Computed values

crystal	case	theory	remark	net growth per cycle (GPC) of Rh at 100 °C [atoms/nm²]	net growth per cycle (GPC) of Rh at 200 °C [atoms/nm²]
thermal Rh ALD (Rh(acac)(cod) + NH3) on Rh(211)	doses: 10 Pa for 2 s then 100 Pa for 10 s, with 5 s purges, acac: acetylacetonate, cod: 1,5-cyclooctadiene	a mean-field microkinetic model on RPBE//rev-vdW-DF2 (worse than guessing on published processes)	this model missed its lab check; every site acts as a step edge in the model; the precursor already loosens a ligand as it lands; the model has no sink for the precursor's carbon, so any that stays limits growth; no growth of Rh, with solid C favoured; that may be false, as this functional puts deposition too far uphill	0.00	0.00